Calculated properties

| Compound | Space group | System | Theory | Remark | Result | lab value |
|---|---|---|---|---|---|---|
| rock-salt ScS | - | - | LDA+SOC | - | density of states within about 0.2 eV of the Fermi level 0.488 states/eV per atom; mean Fermi velocity 7.663 10⁵ m/s | - |
| CoPdCu | No. 156 | - | GGA-PBE | - | density of states within about 0.2 eV of the Fermi level 1.064 states/eV per atom; mean Fermi velocity 3.080 10⁵ m/s; spin polarisation near the Fermi level -66.75 %; largest spin moment on one atom 1.812 μB; Drude plasma energy (mean over directions) 5.964 eV; Drude plasma energy (in the basal plane) 6.149 eV | - |
| CuPbO2 | - | sheet | revPBE | - | density of states within about 0.2 eV of the Fermi level 0.243 states/eV per atom | - |
| PbFeCO2 | No. 123 | - | GGA-PBE | - | density of states within about 0.2 eV of the Fermi level 0.380 states/eV per atom; spin polarisation near the Fermi level -35.62 %; largest spin moment on one atom 2.162 μB | - |
| WGeSi | No. 107 | - | LAK | - | density of states within about 0.2 eV of the Fermi level 0.082 states/eV per atom | - |
| HfTaCN | No. 123 | - | WC | - | density of states within about 0.2 eV of the Fermi level 0.309 states/eV per atom; mean Fermi velocity 9.214 10⁵ m/s | - |
| NiFe | No. 129 | ε_biax = +1% in the (110) plane | GGA-PBE | - | density of states within about 0.2 eV of the Fermi level 0.908 states/eV per atom; mean Fermi velocity 3.055 10⁵ m/s; spin polarisation near the Fermi level -54.49 %; largest spin moment on one atom 2.633 μB; energy relative to the unstrained cell 0.836 meV/atom; mean in-plane stress, positive in tension 1.198 GPa | unstrained Fe0.5Ni0.5 (alloy, Fm-3m): ordered moment 2.54 μB (single crystal, for Fe, 300 K, disordered, neutron scattering) |
| RuCoPtSi6 | No. 44 | ε_biax = +0.75% in the (100) plane | GGA-PBEsol | - | density of states within about 0.2 eV of the Fermi level 0.224 states/eV per atom; energy relative to the unstrained cell 1.411 meV/atom; mean in-plane stress, positive in tension 2.109 GPa | - |
| RuCoAl2 | P4/mmm | - | vdW-DF-cx | - | density of states within about 0.2 eV of the Fermi level 0.600 states/eV per atom; mean Fermi velocity 4.026 10⁵ m/s | - |
| CoAl4 | No. 87 | uniaxial [001] strain of -0.8% | LDA | - | density of states within about 0.2 eV of the Fermi level 0.482 states/eV per atom | - |
| Si2GeSn | R3m | - | WC | - | density of states within about 0.2 eV of the Fermi level 0.070 states/eV per atom | - |
| La2ScTiO6 | P4/mmm | on the lattice of La2ScAlO6 | GGA-PBEsol | - | density of states within about 0.2 eV of the Fermi level 0.361 states/eV per atom | - |
| GeReS2Se2 | P3m1 | on the lattice of PdReS2Se2 | rev-vdW-DF2 | - | density of states within about 0.2 eV of the Fermi level 0.552 states/eV per atom; spin polarisation near the Fermi level 46.18 %; largest spin moment on one atom 0.662 μB | - |
| SrCoOS | No. 47 | at 6 GPa | GGA-PBE | - | density of states within about 0.2 eV of the Fermi level 0.660 states/eV per atom; mean Fermi velocity 3.358 10⁵ m/s; spin polarisation near the Fermi level -75.52 %; largest spin moment on one atom 1.791 μB | - |
| LiFeP | No. 129 | uniaxial [001] strain of +3% | r²SCAN | - | density of states within about 0.2 eV of the Fermi level 0.489 states/eV per atom; energy relative to the unstrained cell 3.659 meV/atom; uniaxial stress, positive in tension 2.804 GPa | - |
| Ni2ZnC | No. 225 | - | r²SCAN | - | density of states within about 0.2 eV of the Fermi level 0.706 states/eV per atom; mean Fermi velocity 3.349 10⁵ m/s | - |
| Mg2CdPb | No. 25 | - | RPBE | doubtful: the k-mesh, or the interpolation on it, may be too coarse | density of states within about 0.2 eV of the Fermi level 0.354 states/eV per atom; mean Fermi velocity 9.632 10⁵ m/s | - |
| Bi2RuAlO6 | No. 225 | - | GGA-PBE | - | density of states within about 0.2 eV of the Fermi level 0.424 states/eV per atom; spin polarisation near the Fermi level -28.78 % | - |
| CoRhNiAl3 | No. 99 | - | BLYP | - | density of states within about 0.2 eV of the Fermi level 0.453 states/eV per atom; spin polarisation near the Fermi level 11.07 %; largest spin moment on one atom 0.420 μB | - |
| inverse perovskite Sc3InN | - | - | GGA-PBE | - | density of states within about 0.2 eV of the Fermi level 0.491 states/eV per atom | - |
| ZrN | No. 225 | using the TiN cell parameters | GGA-PBE | - | density of states within about 0.2 eV of the Fermi level 0.259 states/eV per atom; mean Fermi velocity 12.29 10⁵ m/s | - |
| Ir3Al4 | No. 12 | using the Ni3Al4 cell parameters | GGA-PBE | - | density of states within about 0.2 eV of the Fermi level 0.387 states/eV per atom | - |
| TaPF | No. 156 | uniaxial [1-100] strain of -1% | LDA | - | density of states within about 0.2 eV of the Fermi level 0.624 states/eV per atom; mean Fermi velocity 3.853 10⁵ m/s; energy relative to the unstrained cell 0.705 meV/atom; uniaxial stress, positive in tension -1.500 GPa | - |
| RuIrO4 | No. 65 | ε_biax = -2.4% in the (010) plane | LDA | - | density of states within about 0.2 eV of the Fermi level 0.460 states/eV per atom; energy relative to the unstrained cell 31.07 meV/atom; mean in-plane stress, positive in tension -21.43 GPa | - |
| BiTaSe4 | - | sheet, uniaxial ΔL/L_0 = -1% along the in-plane direction orthogonal to a shortest lattice vector | MS2 | - | density of states within about 0.2 eV of the Fermi level 0.304 states/eV per atom | - |
| WMoGe2Si2 | No. 8 | - | SCAN | - | density of states within about 0.2 eV of the Fermi level 0.085 states/eV per atom | - |
| CoNi3Al4 | No. 166 | ε_biax = -1.5% in the (0001) plane | GGA-PBEsol | - | density of states within about 0.2 eV of the Fermi level 0.466 states/eV per atom; energy relative to the unstrained cell 6.656 meV/atom; mean in-plane stress, positive in tension -6.212 GPa | - |
| MgNbO3 | No. 221 | - | LDA | - | density of states within about 0.2 eV of the Fermi level 0.281 states/eV per atom | - |
| BaCuGaP2 | No. 119 | +3.38% shear, axes [100] and [001] | GGA-PBE | doubtful | density of states within about 0.2 eV of the Fermi level 0.089 states/eV per atom | - |
| BiTe | No. 225 | - | GGA-PBEsol | - | density of states within about 0.2 eV of the Fermi level 0.756 states/eV per atom; mean Fermi velocity 12.37 10⁵ m/s | - |
| CuZr | No. 221 | uniaxial [110] strain of -0.5% | PBE+rVV10L | - | density of states within about 0.2 eV of the Fermi level 1.357 states/eV per atom; mean Fermi velocity 2.982 10⁵ m/s | - |
| RhCuAl4 | Cmmm | - | PW91 | - | density of states within about 0.2 eV of the Fermi level 0.404 states/eV per atom | - |